Calculated properties

compound, space group, system, functional, remark, result
trigonal TaSi₂C₃, P3m1, -, optB88-vdW, doubtful: it includes the strain energy of another functional's geometry, formation energy per atom 0.55 eV atom⁻¹
Zr5Al2C3, R-3m, +1.6% biaxial strain in the (11-20) plane, PBE, -, "near-Fermi-level density of states (DOS, window half-width ≈ 0.2 eV) 0.308 states/eV per atom"
InAlPSb, Pmm2, +2.25% uniaxial strain along [100], optB88-vdW, -, total energy per atom referenced to zero strain 3.398 meV per atom; tension-positive uniaxial stress 1.677 GPa
trigonal Zn₄S₃Se, P3m1, -, r²SCAN+D3(BJ)-ATM, -, volume per atom 20.1 Å3/atom